α-BiB₃O₆ in C2, no. 5, hole transport by HSE06 + SOC -> thermopower at 600 K for a doping level of 1e+18 cm⁻³ 710 μV K⁻¹, thermopower at 600 K for a doping level of 1e+19 cm⁻³ 511 μV K⁻¹, thermopower at 600 K for a doping level of 1e+20 cm⁻³ 314 μV K⁻¹, thermopower at 600 K for a doping level of 1e+21 cm⁻³ 128 μV K⁻¹
ordered Hg₀.₇₅Zn₀.₂₅S in P4̄3m, no. 215, hole transport by HSE06 + SOC -> thermopower at 600 K for a doping level of 1e+18 cm⁻³ 687 μV K⁻¹, thermopower at 600 K for a doping level of 1e+19 cm⁻³ 489 μV K⁻¹, thermopower at 600 K for a doping level of 1e+20 cm⁻³ 293 μV K⁻¹, thermopower at 600 K for a doping level of 1e+21 cm⁻³ 118 μV K⁻¹
AgB₄O₆F in C2, no. 5, electrons in the conduction band by r2SCAN + SOC -> thermopower at 600 K for a doping level of 1e+18 cm⁻³ -536 μV K⁻¹, thermopower at 600 K for a doping level of 1e+19 cm⁻³ -340 μV K⁻¹, thermopower at 600 K for a doping level of 1e+20 cm⁻³ -157 μV K⁻¹, thermopower at 600 K for a doping level of 1e+21 cm⁻³ -42 μV K⁻¹
GaTaO4 in C2/m, electrons by HSE06 + SOC -> thermopower at 600 K for a doping level of 1e+18 cm⁻³ -732 μV K⁻¹, thermopower at 600 K for a doping level of 1e+19 cm⁻³ -534 μV K⁻¹, thermopower at 600 K for a doping level of 1e+20 cm⁻³ -336 μV K⁻¹, thermopower at 600 K for a doping level of 1e+21 cm⁻³ -148 μV K⁻¹
ZnAu₂O₄ (zinc gold oxide) in I4₁/a, no. 88, hole transport by r2SCAN + SOC -> thermopower at 600 K for a doping level of 1e+18 cm⁻³ 761 μV K⁻¹, thermopower at 600 K for a doping level of 1e+19 cm⁻³ 563 μV K⁻¹, thermopower at 600 K for a doping level of 1e+20 cm⁻³ 364 μV K⁻¹, thermopower at 600 K for a doping level of 1e+21 cm⁻³ 165 μV K⁻¹
MgNb₂O₄ (magnesium niobium oxide) in Pbcm, no. 57, electrons in the conduction band by r2SCAN + SOC -> thermopower at 600 K for a doping level of 1e+18 cm⁻³ -723 μV K⁻¹, thermopower at 600 K for a doping level of 1e+19 cm⁻³ -525 μV K⁻¹, thermopower at 600 K for a doping level of 1e+20 cm⁻³ -328 μV K⁻¹, thermopower at 600 K for a doping level of 1e+21 cm⁻³ -143 μV K⁻¹
Sr₃TeSe₂ in Immm, no. 71, hole transport by r2SCAN + SOC -> thermopower at 600 K for a doping level of 1e+18 cm⁻³ 550 μV K⁻¹, thermopower at 600 K for a doping level of 1e+19 cm⁻³ 355 μV K⁻¹, thermopower at 600 K for a doping level of 1e+20 cm⁻³ 185 μV K⁻¹, thermopower at 600 K for a doping level of 1e+21 cm⁻³ 72 μV K⁻¹
ZnBeO₂ (zinc beryllium oxide) in I4̄2d, no. 122, electrons in the conduction band by HSE06 + SOC -> thermopower at 600 K for a doping level of 1e+18 cm⁻³ -463 μV K⁻¹, thermopower at 600 K for a doping level of 1e+19 cm⁻³ -268 μV K⁻¹, thermopower at 600 K for a doping level of 1e+20 cm⁻³ -103 μV K⁻¹
YSeF in P21/m, electrons by HSE06 + SOC -> thermopower at 600 K for a doping level of 1e+18 cm⁻³ -663 μV K⁻¹, thermopower at 600 K for a doping level of 1e+19 cm⁻³ -465 μV K⁻¹, thermopower at 600 K for a doping level of 1e+20 cm⁻³ -270 μV K⁻¹, thermopower at 600 K for a doping level of 1e+21 cm⁻³ -90 μV K⁻¹
ordered Mg₀.₂₅Hg₀.₇₅Te in P4̄3m, no. 215, hole transport by HSE06 + SOC -> thermopower at 600 K for a doping level of 1e+18 cm⁻³ 506 μV K⁻¹, thermopower at 600 K for a doping level of 1e+19 cm⁻³ 353 μV K⁻¹, thermopower at 600 K for a doping level of 1e+20 cm⁻³ 170 μV K⁻¹, thermopower at 600 K for a doping level of 1e+21 cm⁻³ 59 μV K⁻¹
SrMg2Ga2N4 in Cm, electrons by r2SCAN + SOC -> thermopower at 600 K for a doping level of 1e+18 cm⁻³ -394 μV K⁻¹, thermopower at 600 K for a doping level of 1e+19 cm⁻³ -205 μV K⁻¹, thermopower at 600 K for a doping level of 1e+20 cm⁻³ -67 μV K⁻¹
YScTeO₆ in P3̄1c, no. 163, hole transport by HSE06 + SOC (remark: The holes are so heavy that they may hop rather than move in bands, which the calculation assumes) -> thermopower at 600 K for a doping level of 1e+18 cm⁻³ 872 μV K⁻¹, thermopower at 600 K for a doping level of 1e+19 cm⁻³ 674 μV K⁻¹, thermopower at 600 K for a doping level of 1e+20 cm⁻³ 476 μV K⁻¹, thermopower at 600 K for a doping level of 1e+21 cm⁻³ 278 μV K⁻¹
K₂PdCl₄ (potassium palladium chloride) in P4/mmm, no. 123, hole transport by HSE06 + SOC -> thermopower at 600 K for a doping level of 1e+18 cm⁻³ 811 μV K⁻¹, thermopower at 600 K for a doping level of 1e+19 cm⁻³ 613 μV K⁻¹, thermopower at 600 K for a doping level of 1e+20 cm⁻³ 414 μV K⁻¹, thermopower at 600 K for a doping level of 1e+21 cm⁻³ 213 μV K⁻¹
Ba₅ZrN₄F₂ in Amm2, no. 38, electrons in the conduction band by r2SCAN + SOC -> thermopower at 600 K for a doping level of 1e+18 cm⁻³ -536 μV K⁻¹, thermopower at 600 K for a doping level of 1e+19 cm⁻³ -340 μV K⁻¹, thermopower at 600 K for a doping level of 1e+20 cm⁻³ -159 μV K⁻¹, thermopower at 600 K for a doping level of 1e+21 cm⁻³ -46 μV K⁻¹
AuSnAs (gold tin arsenide) in C2, no. 5, hole transport by HSE06 + SOC -> thermopower at 600 K for a doping level of 1e+18 cm⁻³ -18 μV K⁻¹, thermopower at 600 K for a doping level of 1e+19 cm⁻³ 168 μV K⁻¹, thermopower at 600 K for a doping level of 1e+20 cm⁻³ 156 μV K⁻¹, thermopower at 600 K for a doping level of 1e+21 cm⁻³ 68 μV K⁻¹
BaMgSi in Pnma, electrons by r2SCAN + SOC (remark: The undoped crystal's own electrons and holes change the coefficient by 10 μV/K or more up to 10¹⁸ per cm³ at 300 K, up to 10¹⁹ at 600 K and up to 10²⁰ at 900 K, and the second set's often at heavier doping and lower temperature too. Those values, of which some even have their sign reversed, hang on the gap, and on giving electrons and holes the same relaxation time. r2SCAN usually makes a gap too narrow. HSE06 gives these bands a gap of 0.37 eV) -> thermopower at 600 K for a doping level of 1e+18 cm⁻³ 30 μV K⁻¹, thermopower at 600 K for a doping level of 1e+19 cm⁻³ -166 μV K⁻¹, thermopower at 600 K for a doping level of 1e+20 cm⁻³ -190 μV K⁻¹, thermopower at 600 K for a doping level of 1e+21 cm⁻³ -75 μV K⁻¹
SrAgAsO₄ in Cmcm, no. 63, electrons in the conduction band by r2SCAN + SOC -> thermopower at 600 K for a doping level of 1e+18 cm⁻³ -462 μV K⁻¹, thermopower at 600 K for a doping level of 1e+19 cm⁻³ -268 μV K⁻¹, thermopower at 600 K for a doping level of 1e+20 cm⁻³ -103 μV K⁻¹
Ag₃Cu₃P₂S₈ in P1, no. 1, electrons in the conduction band by HSE06 + SOC -> thermopower at 600 K for a doping level of 1e+18 cm⁻³ -422 μV K⁻¹, thermopower at 600 K for a doping level of 1e+19 cm⁻³ -233 μV K⁻¹, thermopower at 600 K for a doping level of 1e+20 cm⁻³ -110 μV K⁻¹, thermopower at 600 K for a doping level of 1e+21 cm⁻³ -81 μV K⁻¹
Rb₂CaH₄ (rubidium calcium hydride) in I4/mmm, no. 139, hole transport by HSE06 + SOC -> thermopower at 600 K for a doping level of 1e+18 cm⁻³ 775 μV K⁻¹, thermopower at 600 K for a doping level of 1e+19 cm⁻³ 576 μV K⁻¹, thermopower at 600 K for a doping level of 1e+20 cm⁻³ 378 μV K⁻¹, thermopower at 600 K for a doping level of 1e+21 cm⁻³ 182 μV K⁻¹
MgSeO₃ in Pnma, no. 62, hole transport by r2SCAN + SOC -> thermopower at 600 K for a doping level of 1e+18 cm⁻³ 754 μV K⁻¹, thermopower at 600 K for a doping level of 1e+19 cm⁻³ 556 μV K⁻¹, thermopower at 600 K for a doping level of 1e+20 cm⁻³ 358 μV K⁻¹, thermopower at 600 K for a doping level of 1e+21 cm⁻³ 169 μV K⁻¹
Li7TaO6 in R3, electrons by HSE06 + SOC -> thermopower at 600 K for a doping level of 1e+18 cm⁻³ -836 μV K⁻¹, thermopower at 600 K for a doping level of 1e+19 cm⁻³ -637 μV K⁻¹, thermopower at 600 K for a doping level of 1e+20 cm⁻³ -438 μV K⁻¹, thermopower at 600 K for a doping level of 1e+21 cm⁻³ -238 μV K⁻¹
Ba₂ZrTiN₄ (barium zirconium titanium nitride) in P4mm, no. 99, hole transport by r2SCAN + SOC (remark: The undoped crystal's own electrons and holes change the coefficient by 10 μV/K or more up to 10¹⁸ per cm³ at 900 K, and the second set's often at heavier doping and lower temperature too. Those values hang on the gap, and on giving electrons and holes the same relaxation time. r2SCAN usually makes a gap too narrow. HSE06 gives these bands a gap of 1.86 eV) -> thermopower at 600 K for a doping level of 1e+18 cm⁻³ 685 μV K⁻¹, thermopower at 600 K for a doping level of 1e+19 cm⁻³ 488 μV K⁻¹, thermopower at 600 K for a doping level of 1e+20 cm⁻³ 299 μV K⁻¹, thermopower at 600 K for a doping level of 1e+21 cm⁻³ 148 μV K⁻¹
Cu₂CdSiSeS₃ in Cm, no. 8, electrons in the conduction band by r2SCAN + SOC -> thermopower at 600 K for a doping level of 1e+18 cm⁻³ -379 μV K⁻¹, thermopower at 600 K for a doping level of 1e+19 cm⁻³ -192 μV K⁻¹, thermopower at 600 K for a doping level of 1e+20 cm⁻³ -66 μV K⁻¹
Ba₃Mg₂Cu₂P₄ (barium magnesium copper phosphide) in P3̄m1, no. 164, electrons in the conduction band by HSE06 + SOC -> thermopower at 600 K for a doping level of 1e+18 cm⁻³ -613 μV K⁻¹, thermopower at 600 K for a doping level of 1e+19 cm⁻³ -437 μV K⁻¹, thermopower at 600 K for a doping level of 1e+20 cm⁻³ -242 μV K⁻¹, thermopower at 600 K for a doping level of 1e+21 cm⁻³ -99 μV K⁻¹